Simulation summary

At the rev-vdW-DF2 level, AlF$_2$I on Al-terminated Al$_3$Ta(110) shows a nearest-neighbour Al_ads–Ta_surf distance of 2.71 Å, a shortest adsorbate-surface Al-Al bond length of 2.81 Å, a nearest-neighbour F_ads–Al_surf distance of 1.93 Å, a length of the Al–F bond in the adsorbed state of 1.83 Å and a length of the Al–I bond in the adsorbed state of 2.55 Å.